{"compound": "ScF3(100) at its fivefold site", "system": "ligand transfer F* + HI → I* + HF, which hands I to a top Sc atom (originally bonded to 5 F), 1.62 nm² supercell", "method": "r2SCAN+rVV10", "remark": "the saddle covers only a later part of the step; the saddle may be that of another motion", "Bader charge of the reacting Sc atom at the transition state [e]": 2.22, "Bader charge of the reacting F atom at the transition state [e]": -0.74, "Bader charge of the reacting H atom at the transition state [e]": 0.75, "Bader charge of the reacting I atom at the transition state [e]": -0.61}